DFT results

We ran r2SCAN on ordered MgTe0.25Se0.75 (space group R3m) and found that its phonon thermal conductivity κph in the direction where it is highest, from the Boltzmann equation with r2SCAN at 300 K is 14.64 W m-1 K-1. We ran r2SCAN on Ca6HfO8 (space group Fm-3m) and found that its density ρ is 4.20 g/cm3, its decomposition energy (negative if stable) is 12 meV/atom and its cohesive energy (E_coh) is 6.12 eV/atom. When CuAuS (space group Cmcm) is calculated with strained cells' stresses (r²SCAN), the longitudinal elastic constant supplied to AMSET is 84 GPa. When Sc3VO6 (space group R-3) is calculated with r²SCAN+U with the gap of HSE06, with independent particles, the film extinction coefficient at 193 nm is 0.16 and the thin-film refractive index (n) at λ = 193 nm is 2.53. When KCuZrTe3 (space group Pnma) is calculated with HSE06, the calculated electronic band gap is 0.6 eV. When Ho3SnTe2 (space group Immm) is calculated with optB86b-vdW (remark: 4f moments left out), the magnetic moment is 0.0 μ_B/atom. We ran r²SCAN+U, with HSE06's ε∞ on Mg3FeSi2O8 (space group Pmc2_1) and found that its max. Gamma-point phonon frequency (incl. LO/TO splitting) is 1068 1/cm and its Pekar factor 1/ε∞ − 1/ε_0 is 0.214. We ran r²SCAN+rVV10 on the Ag2ZnBr2Cl2(110) surface (space group C2) (remark: perhaps lowered by a distortion) and found that its surface energy per unit area is 0.3 J/m2.